r2SCAN meta-GGA gives Cu2ZnSiS3Te (Cm) a volume of 20 Å³ per atom. HSE06 hybrid DFT predicts that FrAt (Pm-3m) has a volume of 55 Å³ per atom. DFT (PBEsol) predicts that KAuSe2O8 (P-1) (remark: without LO-TO splitting) has a highest zone-center phonon frequency of 961 cm⁻¹. WC predicts that Ga3BN4 (P-43m) (remark: doubtful: it includes the strain energy of another functional's geometry) has an energy of mixing from BN and GaN in the F-43m structure of 194.2 meV/atom. PET-OMat-S (machine-learned potential) gives CeNiO3 (R-3c) (remark: not the ground state) a volume of 12 Å³ per atom. DFT (PBEsol) predicts that ScIn2N3 (P-3m1) (-2.25% (0001) biaxial strain, out-of-plane dimension fixed) (remark: without LO-TO splitting) has a highest zone-center phonon frequency of 624 cm⁻¹. BEEF-vdW gives NbWS2Te2 (P3m1) a volume of 24 Å³ per atom. HSE06 hybrid DFT gives AlIn3NPAs2 (Amm2) a calculated band gap of 0.0 eV. WC predicts that In3GaP3As (Pm) (-2.25% biaxial strain in the (001) plane) has a calculated band gap of 0.3 eV. HSE06 hybrid DFT gives MgLaCo2P2 (P-3m1) a volume of 15 Å³ per atom. r²SCAN+D3(BJ) predicts that ZnC4H4Se4 (C2) has a mean electronic relative permittivity of 4.022 and a long-wavelength refractive index (mean over directions) of 2.006. r²SCAN+D3(BJ) predicts that α-PtO2 (P-3m1) (remark: without LO-TO splitting) has a highest zone-center phonon frequency of 575 cm⁻¹. In the lab, it shows a highest zone-centre phonon of 560 cm⁻¹ (α, Eg, highest of Raman-active modes only, Raman scattering). MACE-MPA-0 (machine-learned potential) predicts that Mo2Ru3Ag3 (Amm2) (remark: without LO-TO splitting) has a highest zone-center phonon frequency of 192 cm⁻¹. HSE06 hybrid DFT predicts that InAl5Sb6 (C222) has a calculated smallest direct gap of 1.773 eV. HSE06 hybrid DFT gives ZrRuNiMg (F-43m) (in the ZrRuNiIn lattice) a density of states within about 0.2 eV of the Fermi level of 0.157 states/eV per atom. HSE06 hybrid DFT predicts that Sr3CuAg2As3 (R32) (pressure: 4 GPa) has a volume of 23 Å³ per atom. rev-vdW-DF2 gives Y4AsBi3 (Cmmm) a density of states within about 0.4 eV of the Fermi level of 0.182 states/eV per atom. HSE06 hybrid DFT gives TiNbCoSi2 (I-4m2) (pressure: 7.5 GPa) a density of states within about 0.2 eV of the Fermi level of 0.420 states/eV per atom, a spin polarisation near the Fermi level of 29.55 % and a largest spin moment on one atom of 1.880 μB. MACE-MPA-0 (machine-learned potential) gives CaLaRhPt (Amm2) a formation energy of -0.8 eV per atom. r2SCAN meta-GGA gives LiCa2AsO (P4/mmm) (in the LiCa2PO lattice) a mean distance to the nearest neighbour of 2.342 Å and a mean distance from the As site to its 12 nearest neighbours of 3.139 Å. r2SCAN meta-GGA predicts that ordered WSi0.5Ge0.5 (Pmmm) has a density of states within about 0.2 eV of the Fermi level of 0.621 states/eV per atom, a mean Fermi velocity of 6.843 10⁵ m/s, a Drude plasma energy (mean over directions) of 8.257 eV and a resistivity times mean free path, ρλ (mean over directions) of 5.970 10⁻¹⁶ Ω m². r2SCAN meta-GGA predicts that YScO4 (Cm) has a formation energy of -3.2 eV per atom. r²SCAN+D3(BJ) gives PtNO2F6 (Cmmm) a lattice constant b of 6.885 Å, a lattice constant c of 5.547 Å, a density of 4.636 g/cm³, a mean distance to the nearest neighbour of 1.660 Å, a shortest distance from F to its first shell of neighbours of 1.884 Å and a longest distance from F to its first shell of neighbours of 1.902 Å. mBEEF gives GeSi5C2 (Pmm2) (+3.6% uniaxial strain along [100], other dimensions held) an energy relative to the unstrained cell of 15.94 meV/atom and a uniaxial stress, positive in tension of 9.243 GPa.